DFT results

Within HSE06, Ta2ZrWC2 (P3m1) (on the lattice of Ta2NbWC2) is found to have a DOS within ~0.2 eV of EF of 0.131 states/eV per atom.
Within HSE06, Rb2MnI5Br (I4mm) is found to have a DOS within ~0.2 eV of EF of 0.160 states/eV per atom, a spin polarisation in the vicinity of the Fermi level of 58.10 % and a largest local magnetic moment (spin contribution) of 3.933 Bohr magnetons.
Within HSE06, PtZn2Si (P63/mmc) is found to have a DOS within ~0.2 eV of EF of 0.162 states/eV per atom.
Within rMS-RPBEl, Nb3Si2 (P4/mbm) is found to have a DOS within ~0.2 eV of EF of 0.632 states/eV per atom.
Within mBEEF, orthorhombic NiGe (+1.6% biaxial strain in the (010) plane) is found to have a DOS within ~0.2 eV of EF of 0.315 states/eV per atom.
Within r2SCAN, Ti6Al2C (Fm-3m) is found to have a DOS within ~0.2 eV of EF of 1.032 states/eV per atom, a spin polarisation in the vicinity of the Fermi level of -50.95 % and a largest local magnetic moment (spin contribution) of 0.226 Bohr magnetons.
Within HSE06, TaNiCu4 (F-43m) is found to have a DOS within ~0.2 eV of EF of 0.448 states/eV per atom, a polycrystalline shear modulus in the Voigt-Reuss-Hill approximation of 72.81 GPa, a VRH-averaged elastic modulus E of 192.3 GPa, a C11 of 281.8 GPa, a C12 of 127.1 GPa and a C44 of 69.92 GPa.
Y2ZnAl (Fm-3m) was studied in PBEsol, where its DOS within ~0.2 eV of EF equals 0.631 states/eV per atom, its mean magnitude of the group velocity on the Fermi surface equals 3.587 10⁵ m/s, its polarization-averaged intraband plasma energy equals 3.255 eV and its ρ × λ (directional average) equals 19.52 10⁻¹⁶ Ω m².
AuPdSb (F-43m) was studied in LDA, where its DOS within ~0.2 eV of EF equals 0.441 states/eV per atom and its mean magnitude of the group velocity on the Fermi surface equals 8.385 10⁵ m/s.
Mg2Cd (C2/c) (on the lattice of Mg2Rh) was studied in r2SCAN, where its DOS within ~0.2 eV of EF equals 0.267 states/eV per atom, its polarization-averaged intraband plasma energy equals 7.162 eV and its ρ × λ (directional average) equals 11.22 10⁻¹⁶ Ω m².
Co2PdSn4 (R-3m) was studied in PBEsol, where its DOS within ~0.2 eV of EF equals 0.590 states/eV per atom, its polycrystalline shear modulus in the Voigt-Reuss-Hill approximation equals 50.76 GPa, its VRH-averaged elastic modulus E equals 133.6 GPa, its C11 equals 169.9 GPa, its C12 equals 99.81 GPa and its C13 equals 90.35 GPa.
Ag2In (Cmcm) (-0.75% biaxial strain in the (001) plane) was studied in PBEsol, where its DOS within ~0.2 eV of EF equals 0.280 states/eV per atom, its energy difference ΔE with respect to the unstrained lattice equals 0.769 meV per atom and its half-trace of the in-plane stress tensor (compression negative) equals -0.976 GPa.
Nb5Fe (P4/mmm) (-0.8% biaxial strain in the (001) plane) was studied in PBEsol+SOC, where its DOS within ~0.2 eV of EF equals 0.992 states/eV per atom, its largest local magnetic moment (spin contribution) equals 1.115 Bohr magnetons and its largest orbital moment magnitude on any atom equals 0.031 Bohr magnetons.
Within WC, Sr2FeAuP2 (P-6m2) (remark: not the ground state) is found to have a DOS within ~0.2 eV of EF of 0.781 states/eV per atom, a spin polarisation in the vicinity of the Fermi level of -77.45 % and a largest local magnetic moment (spin contribution) of 2.239 Bohr magnetons.
IrNiGe4 (P4/mmm) was studied in HSE06, where its DOS within ~0.2 eV of EF equals 0.267 states/eV per atom.
NbAg4 (I4/m) (-3% biaxial strain in the (001) plane) was studied in LAK, where its DOS within ~0.2 eV of EF equals 0.761 states/eV per atom.
Within PBEsol, LuAlSi (Cmcm) is found to have a DOS within ~0.2 eV of EF of 0.278 states/eV per atom, a polarization-averaged intraband plasma energy of 4.385 eV and a ρ × λ (directional average) of 18.22 10⁻¹⁶ Ω m².
PbZn3S2Te2 (R3m) was studied in r2SCAN, where its DOS within ~0.2 eV of EF equals 0.206 states/eV per atom.
MgY2Al (Fm-3m) was studied in AM05, where its DOS within ~0.2 eV of EF equals 0.581 states/eV per atom and its mean magnitude of the group velocity on the Fermi surface equals 3.476 10⁵ m/s.
Within LDA, Ba2CuNiGe6 (Amm2) (at 8 GPa) is found to have a DOS within ~0.2 eV of EF of 0.308 states/eV per atom.
Within PBEsol, ZrIrAgAl (F-43m) is found to have a DOS within ~0.2 eV of EF of 0.702 states/eV per atom and a mean magnitude of the group velocity on the Fermi surface of 3.571 10⁵ m/s.
NbTiSi (I4/mmm) was studied in r2SCAN, where its DOS within ~0.2 eV of EF equals 0.609 states/eV per atom.
In experiments on unstrained DyIrSi3 (I4mm), the ordered moment is 8.7 μB (for Dy, average moment, incommensurate modulated structure, 161Dy Mossbauer). DyIrSi3 (I4mm) (+2% uniaxial strain along [100], other dimensions held) was studied in PBEsol+SOC, where its DOS within ~0.2 eV of EF equals 1.563 states/eV per atom, its largest local magnetic moment (spin contribution) equals 4.496 Bohr magnetons and its largest orbital moment magnitude on any atom equals 2.867 Bohr magnetons.
Within r2SCAN, CaPdTe (P-6m2) is found to have a DOS within ~0.2 eV of EF of 0.188 states/eV per atom, a mean magnitude of the group velocity on the Fermi surface of 3.833 10⁵ m/s, a polarization-averaged intraband plasma energy of 1.824 eV, a free-carrier plasma energy in the ab plane of 1.921 eV, a Drude plasma energy ħω_p along the c axis of 1.614 eV and a ρ × λ (directional average) of 69.32 10⁻¹⁶ Ω m².